Mo3CsO8 in P-3m1, #164
functional: r²SCAN
net spin moment: 0.00 μB/atom

Ba3Ge2O7 in C2
functional: HSE
net spin moment: 0.00 μB/atom

FeTlF6 in Fm-3m, #225
functional: r²SCAN
net spin moment: 0.00 μB/atom

Ti4B5O in Cmcm, #63
functional: r²SCAN
net spin moment: 0.00 μB/atom

Mn6YGe6 in P6/mmm, #191
functional: r²SCAN
net spin moment: 0.00 μB/atom

BaSn4Te5 in R-3m
functional: r²SCAN
net spin moment: 0.00 μB/atom

Co2Cs2O5 in Cm, #8
functional: r2SCAN+U
net spin moment: 0.00 μB/atom

HfRb2Br6 in Fm-3m, #225
functional: GGA-PBE
net spin moment: 0.00 μB/atom

FeNaF4 in Fdd2, #43
functional: r2SCAN+U
net spin moment: 0.00 μB/atom

InCu5Ti2 in P4/mmm, #123
functional: r²SCAN
net spin moment: 0.00 μB/atom

YbSrF4 in I4_1/amd, #141
functional: r²SCAN
net spin moment: 0.00 μB/atom

Ca2YSbO6 in R-3
functional: HSE
net spin moment: 0.00 μB/atom

antiperovskite MgCo3C in Pm-3m
functional: r²SCAN
net spin moment: 0.00 μB/atom

Th6Tl2C in Fm-3m
functional: r2SCAN+rVV10
net spin moment: 0.00 μB/atom

Zr6MgLa6F44 in F-43m, #216
functional: PBE0
net spin moment: 0.00 μB/atom

In2SiH2Te2 in Imm2, #44
functional: r²SCAN
net spin moment: 0.00 μB/atom